DFT results

Compound & Space group & System & Theory & Result \\
\hline
Sc2Sn7 & I-4m2 & wavelength: 633, thickness: 10 & DFT (PBEsol) & CIELAB b* 3; CIE 1976 a,b chroma 4; solar absorptivity of a planar surface 24 %; daylight transmittance at a film thickness of 10 nm 19 %; hyperbolic bandwidth 0.00 eV; reflectivity difference ΔR between polarisations at λ = 633 nm 6 points \\
cubic Mg$_{2}$PtCd & Fm-3m, no. 225 & wavelength: 633, thickness: 10 & DFT (PBEsol) & CIELAB b* 5; CIE 1976 a,b chroma 6; solar absorptivity of a planar surface 23 %; daylight transmittance at a film thickness of 10 nm 24 %; hyperbolic bandwidth 0.00 eV; reflectivity difference ΔR between polarisations at λ = 633 nm 0 points \\
orthorhombic Ac$_{2}$GeTe$_{7}$ & Cmm2, no. 35 & wavelength: 633, thickness: 10 & DFT (r2SCAN) & CIELAB b* 6; CIE 1976 a,b chroma 8; solar absorptivity of a planar surface 47 %; daylight transmittance at a film thickness of 10 nm 62 %; hyperbolic bandwidth 1.43 eV; reflectivity difference ΔR between polarisations at λ = 633 nm 18 points \\
tetragonal K$_{2}$Au & I4/mmm, no. 139 & wavelength: 633, thickness: 10 & DFT (PBE) & CIELAB b* -2; CIE 1976 a,b chroma 26; solar absorptivity of a planar surface 59 %; visible light transmittance of a 10 nm thick film 85 %; hyperbolic bandwidth 0.00 eV \\
SrCaHg2 & Fm-3m & wavelength: 633, thickness: 10 & DFT (PBEsol) & CIELAB b* 6; CIE 1976 a,b chroma 6; solar absorptivity of a planar surface 28 %; daylight transmittance at a film thickness of 10 nm 43 %; hyperbolic bandwidth 0.00 eV; reflectivity difference ΔR between polarisations at λ = 633 nm 0 points \\
rhombohedral MgPdPt$_{3}$In$_{3}$ & R-3m, no. 166 & wavelength: 633, thickness: 10 & DFT (PBEsol) & CIELAB b* 2; CIE 1976 a,b chroma 4; solar absorptivity of a planar surface 31 %; daylight transmittance at a film thickness of 10 nm 36 %; hyperbolic bandwidth 0.00 eV; reflectivity difference ΔR between polarisations at λ = 633 nm 5 points \\
hexagonal NaBa$_{2}$Cu$_{3}$As$_{3}$ & P-62m, no. 189 & wavelength: 1550, thickness: 10 & DFT (r2SCAN) & CIELAB b* 12; CIE 1976 a,b chroma 18; solar absorptivity of a planar surface 61 %; daylight transmittance at a film thickness of 10 nm 34 %; hyperbolic bandwidth 0.46 eV; reflectivity difference ΔR between polarisations at λ = 1550 nm 46 points \\
SrCaTl & Pnma & wavelength: 300, thickness: 10 & DFT (PBEsol) & CIELAB b* 9; CIE 1976 a,b chroma 10; solar absorptivity of a planar surface 43 %; daylight transmittance at a film thickness of 10 nm 36 %; hyperbolic bandwidth 0.00 eV; reflectivity difference ΔR between polarisations at λ = 300 nm 9 points \\
rhombohedral Ta$_{2}$SiTe$_{2}$ & R3m, no. 160 & wavelength: 633, thickness: 10 & DFT (PBEsol) & CIELAB b* -1; CIE 1976 a,b chroma 9; solar absorptivity of a planar surface 55 %; daylight transmittance at a film thickness of 10 nm 38 %; hyperbolic bandwidth 0.06 eV; reflectivity difference ΔR between polarisations at λ = 633 nm 19 points \\
cubic ZrCuSn & F-43m, no. 216 & wavelength: 633, thickness: 10 & DFT (PBE) & CIELAB b* -5; CIE 1976 a,b chroma 6; solar absorptivity of a planar surface 53 %; visible light transmittance of a 10 nm thick film 24 %; hyperbolic bandwidth 0.00 eV \\
cubic CaTl$_{2}$Bi & Fm-3m, no. 225 & wavelength: 300, thickness: 10 & DFT (PBEsol) & CIELAB b* 0.00; CIE 1976 a,b chroma 2; solar absorptivity of a planar surface 33 %; daylight transmittance at a film thickness of 10 nm 15 %; hyperbolic bandwidth 0.00 eV; reflectivity difference ΔR between polarisations at λ = 300 nm 0 points \\
tetragonal MgIn$_{2}$ & I4/mmm, no. 139 & wavelength: 633, thickness: 10 & DFT (PBEsol) & CIELAB b* 0.00; CIE 1976 a,b chroma 0.00; solar absorptivity of a planar surface 10 %; daylight transmittance at a film thickness of 10 nm 16 %; hyperbolic bandwidth 0.00 eV; reflectivity difference ΔR between polarisations at λ = 633 nm 4 points \\
rhombohedral BiScSe$_{2}$ & R-3m, no. 166 & wavelength: 633, thickness: 10 & r²SCAN+rVV10 & CIELAB b* -7; CIE 1976 a,b chroma 8; solar absorptivity of a planar surface 53 %; visible light transmittance of a 10 nm thick film 37 %; hyperbolic bandwidth 0.97 eV \\
ZrRuSi & P-62m & wavelength: 633, thickness: 10 & DFT (r2SCAN) & CIELAB b* 1; CIE 1976 a,b chroma 1; solar absorptivity of a planar surface 45 %; daylight transmittance at a film thickness of 10 nm 17 %; hyperbolic bandwidth 0.64 eV; reflectivity difference ΔR between polarisations at λ = 633 nm 6 points \\
B2 ScCu & Pm-3m & wavelength: 555, thickness: 10 & DFT (PBEsol) & CIELAB b* 11; CIE 1976 a,b chroma 13; solar absorptivity of a planar surface 41 %; daylight transmittance at a film thickness of 10 nm 50 %; hyperbolic bandwidth 0.00 eV; reflectivity difference ΔR between polarisations at λ = 555 nm 0 points \\
rhombohedral Ca$_{2}$Mg$_{17}$ & R-3m, no. 166 & wavelength: 350, thickness: 10 & DFT (PBEsol) & CIELAB b* 0.00; CIE 1976 a,b chroma 0.00; solar absorptivity of a planar surface 15 %; daylight transmittance at a film thickness of 10 nm 29 %; hyperbolic bandwidth 0.00 eV; reflectivity difference ΔR between polarisations at λ = 350 nm 2 points \\
tetragonal IrO$_{2}$ & P4$_{2}$/mnm, no. 136 & wavelength: 633, thickness: 200 & DFT (PBEsol) & CIELAB b* -13; CIE 1976 a,b chroma 17; solar absorptivity of a planar surface 61 %; daylight transmittance at a film thickness of 200 nm 5 %; hyperbolic bandwidth 0.00 eV; reflectivity difference ΔR between polarisations at λ = 633 nm 17 points \\
MgPdCd & P4/nmm & wavelength: 800, thickness: 10 & DFT (PBEsol) & CIELAB b* 7; CIE 1976 a,b chroma 7; solar absorptivity of a planar surface 22 %; daylight transmittance at a film thickness of 10 nm 40 %; hyperbolic bandwidth 0.00 eV; reflectivity difference ΔR between polarisations at λ = 800 nm 15 points \\
trigonal Pb$_{3}$Zn$_{17}$S$_{17}$ & P3m1, no. 156 & wavelength: 555, thickness: 200 & DFT (r2SCAN) & CIELAB b* -3; CIE 1976 a,b chroma 5; solar absorptivity of a planar surface 76 %; daylight transmittance at a film thickness of 200 nm 5 %; hyperbolic bandwidth 0.44 eV; reflectivity difference ΔR between polarisations at λ = 555 nm 18 points \\
rhombohedral Li$_{2}$Au$_{2}$Sn & R-3m, no. 166 & wavelength: 633, thickness: 10 & DFT (PBEsol) & CIELAB b* 11; CIE 1976 a,b chroma 11; solar absorptivity of a planar surface 29 %; daylight transmittance at a film thickness of 10 nm 38 %; hyperbolic bandwidth 0.00 eV; reflectivity difference ΔR between polarisations at λ = 633 nm 18 points \\
rhombohedral In$_{4}$Sn & R-3m, no. 166 & wavelength: 633, thickness: 10 & DFT (r2SCAN) & CIELAB b* -1; CIE 1976 a,b chroma 2; solar absorptivity of a planar surface 13 %; daylight transmittance at a film thickness of 10 nm 12 %; hyperbolic bandwidth 0.00 eV; reflectivity difference ΔR between polarisations at λ = 633 nm 3 points \\
cubic LiMgB & F-43m, no. 216 & wavelength: 250, thickness: 10 & DFT (PBEsol) & CIELAB b* 34; CIE 1976 a,b chroma 35; solar absorptivity of a planar surface 21 %; daylight transmittance at a film thickness of 10 nm 65 %; hyperbolic bandwidth 0.00 eV; reflectivity difference ΔR between polarisations at λ = 250 nm 0 points \\
tetragonal W$_{4}$CrSiB$_{2}$ & I4/mcm, no. 140 & wavelength: 633, thickness: 10 & DFT (PBEsol) & CIELAB b* 7; CIE 1976 a,b chroma 11; solar absorptivity of a planar surface 33 %; daylight transmittance at a film thickness of 10 nm 32 %; hyperbolic bandwidth 0.00 eV; reflectivity difference ΔR between polarisations at λ = 633 nm 2 points \\
tetragonal Mg$_{2}$Ru$_{2}$Ge & P4/mbm, no. 127 & wavelength: 633, thickness: 10 & DFT (PBEsol) & CIELAB b* 7; CIE 1976 a,b chroma 10; solar absorptivity of a planar surface 48 %; daylight transmittance at a film thickness of 10 nm 28 %; hyperbolic bandwidth 0.32 eV; reflectivity difference ΔR between polarisations at λ = 633 nm 15 points \\
tetragonal Tl$_{3}$Ag$_{2}$Te$_{6}$ & I4/mmm, no. 139 & wavelength: 633, thickness: 10 & DFT (PBEsol) & CIELAB b* 3; CIE 1976 a,b chroma 9; solar absorptivity of a planar surface 43 %; daylight transmittance at a film thickness of 10 nm 54 %; hyperbolic bandwidth 0.97 eV; reflectivity difference ΔR between polarisations at λ = 633 nm 18 points \\
orthorhombic Th$_{2}$SbTe$_{5}$ & Amm2, no. 38 & wavelength: 800, thickness: 10 & DFT (PBEsol) & CIELAB b* 4; CIE 1976 a,b chroma 5; solar absorptivity of a planar surface 48 %; daylight transmittance at a film thickness of 10 nm 32 %; hyperbolic bandwidth 1.07 eV; reflectivity difference ΔR between polarisations at λ = 800 nm 21 points \\
monoclinic Li$_{3}$SrGeN$_{2}$ & P2$_{1}$/m, no. 11 & wavelength: 633, thickness: 10 & r²SCAN+rVV10 & CIELAB b* 2; CIE 1976 a,b chroma 14; solar absorptivity of a planar surface 64 %; visible light transmittance of a 10 nm thick film 81 %; hyperbolic bandwidth 1.69 eV \\
hexagonal Mg$_{5}$Hg$_{3}$Sb & P6$_{3}$/mcm, no. 193 & wavelength: 300, thickness: 10 & DFT (PBEsol) & CIELAB b* 0.00; CIE 1976 a,b chroma 1; solar absorptivity of a planar surface 17 %; daylight transmittance at a film thickness of 10 nm 18 %; hyperbolic bandwidth 0.00 eV; reflectivity difference ΔR between polarisations at λ = 300 nm 7 points \\
trigonal Sr$_{2}$PtGaGe$_{2}$ & P3m1, no. 156 & wavelength: 633, thickness: 10 & r²SCAN+rVV10 & CIELAB b* 2; CIE 1976 a,b chroma 4; solar absorptivity of a planar surface 51 %; daylight transmittance at a film thickness of 10 nm 37 %; hyperbolic bandwidth 0.07 eV; reflectivity difference ΔR between polarisations at λ = 633 nm 14 points \\
tetragonal Mg$_{2}$Pt$_{2}$Al & I4/mmm, no. 139 & wavelength: 633, thickness: 10 & DFT (r2SCAN) & CIELAB b* 3; CIE 1976 a,b chroma 4; solar absorptivity of a planar surface 32 %; daylight transmittance at a film thickness of 10 nm 30 %; hyperbolic bandwidth 0.00 eV; reflectivity difference ΔR between polarisations at λ = 633 nm 13 points \\